DFT results

Calculations on Bi2 O6 U1 (P3̄m1, trigonal) with r2SCAN+rVV10 yield a K_0 of 152 GPa.
Calculations on Cd1 Pt2 Tm1 (Fm3̄m, cubic) with DFT-PBE yield a K_0 of 124 GPa.
With DFT (r2SCAN), we obtain for P4 Ru6 Zr1 (P6̄m2, hexagonal) a K_0 of 263 GPa.
Calculations on Bi1 Br6 Rb3 (P2₁/c, monoclinic) with r2SCAN+rVV10 yield a K_0 of 13 GPa.